Calculated properties

[ωB97M-V/SMD//B3LYP-D4] oxidation of the Si–Sn bond in the SiGeSn cluster model SiH3-SnH3 by HO2⁻ in water, 3 further explicit waters, etchant at 1 mol/L, multistep oxidation (remark: this method missed its lab check): gas-phase electronic contribution to ΔG‡ at 25 °C = -76.1 kJ/mol, implicit solvation term in ΔG‡ (25 °C) = 69.2 kJ/mol, vibrational zero-point term in the activation Gibbs energy at T = 25 °C = 3.7 kJ/mol, thermal enthalpy contribution to the Gibbs free energy of activation at 25 °C = 2.0 kJ/mol, −TΔS contribution to ΔG‡ at 25 °C = 43.3 kJ/mol